Computed values

Calculations on an In atom (bonded to 5 O; 3.92 Å from the defect) at an O vacancy holding one H (charge +1; as H on metal; the missing O was bonded to 2 In and 1 Zn; nearest metals Zn at 1.8 Å, In at 2.1 Å, In at 2.1 Å, Ga at 3.3 Å and Zn at 3.5 Å) in amorphous InGaZnO4 quenched at 3 K/ps with HSE06 on r2SCAN geometries (remark: such values missed their lab check, which had only other elements; a learned potential made the glass) yield a quadrupole coupling C_Q of ¹¹⁵In of 106 MHz.